[r2SCAN] LaRh2Zn3 (P6/mmm), +2% [1-100] uniaxial strain, lateral dimensions fixed: average nearest-neighbour interatomic distance = 2.682 Å, shortest Rh–neighbor distance in the first coordination shell = 2.589 Å, longest Rh bond length in the first coordination shell = 2.590 Å
[r2SCAN] Pt6SiGe3 (C2/m), +1.6% [100] uniaxial strain, lateral dimensions fixed: average nearest-neighbour interatomic distance = 2.564 Å, shortest Ge–neighbor distance in the first coordination shell = 2.567 Å, longest Ge bond length in the first coordination shell = 2.630 Å
[r2SCAN] ferroelectric LiNbO3, applied [0001]–[1-100] shear of +2.4%: average nearest-neighbour interatomic distance = 1.904 Å, shortest Nb–neighbor distance in the first coordination shell = 1.862 Å, longest Nb bond length in the first coordination shell = 2.185 Å
[r2SCAN] MnFe2Si (Fm-3m), applied [110]–[001] shear of +3.6%: average nearest-neighbour interatomic distance = 2.358 Å, shortest Mn–neighbor distance in the first coordination shell = 2.368 Å, longest Mn bond length in the first coordination shell = 2.436 Å
[r2SCAN] GaBNP (Pmc2_1), constrained to the AlBNP lattice: average nearest-neighbour interatomic distance = 1.786 Å, ⟨d⟩ from the Ga site to its 2 NNs = 1.980 Å
[HSE06] Mg3Zn2O5 (C2/m), under biaxial strain of +1.5% in the (010) plane, other dimensions fixed: average nearest-neighbour interatomic distance = 2.127 Å, shortest Mg–neighbor distance in the first coordination shell = 2.119 Å, longest Mg bond length in the first coordination shell = 2.149 Å
[r2SCAN+rVV10] Mo2SSe3 (P-3m1), constrained to the Ti2SSe3 lattice: average nearest-neighbour interatomic distance = 2.524 Å, ⟨d⟩ from the Mo site to its 6 NNs = 2.543 Å
[r2SCAN+D3(BJ)] Sc2Si4O11 (P-1), constrained to the Al2Si4O11 lattice: average nearest-neighbour interatomic distance = 1.644 Å, ⟨d⟩ from the Sc site to its 5 NNs = 1.974 Å